## Mn2Co2Al3(110) surface (I4/mmm)
r2SCAN results
surface energy per unit area: 1.96 J m-2

## AuTaO4 (C2/c)
r2SCAN results
calculated E_g^dir: 2.59 eV

## Mg8VO9 (P-31m)
r2SCAN results
highest magnetic moment on any atom: 2.13 μB
saturation magnetization: 0.00 T
energy of the lowest non-ferromagnetic order relative to the ferromagnetic state: -274 meV per magnetic atom

## Ag3AlGe2 (Cmmm)
r2SCAN results
heat of formation: 0.00 eV/atom

## W2CuSn (P3)
r2SCAN results
heat of formation: 0.07 eV/atom

## ScZr2SiP2S12Cl (P-1)
r2SCAN+rVV10 results
calculated density: 2.82 g/cm3
energy above the convex hull of competing phases: 34 meV/atom
E_coh per atom: 4.63 eV/atom

## cubic K2SiF6 (Fm-3m)
r2SCAN results
G: 12 GPa
elastic modulus: 31 GPa

## Cu3Fe3Sc5CrO15 (P31m)
r2SCAN+U results
magnetization M: 0.00 μB per atom